Simulation summary

When SiMe2(NMe2)2 adsorbed on hydroxylated monoclinic HfO2(001), with 7.6 bridging OH per nm² (non-dissociative adsorption, θ = 0.95 nm⁻²) is calculated with r2SCAN+rVV10, the shortest O-H···N hydrogen bond length, from surface H to acceptor N is 1.70 Å, the largest Δr(Si–N) upon adsorption is 0.052 Å and the largest Δr(C–N) upon adsorption is 0.019 Å. When hexafluorobutadiene adsorbed on hydroxylated β-Ga2O3(010), with 5.8 terminal OH and 5.8 bridging OH per nm² (coverage 0.73 per nm², intact) is calculated with r2SCAN+rVV10, the shortest O-H···F hydrogen bond length, from surface H to acceptor F is 2.12 Å and the largest Δr(C–F) upon adsorption is 0.021 Å.